First-principles data

MgAlGaSnAs4 (I-4, tetragonal) | HSE | formation energy: -0.45 eV per atom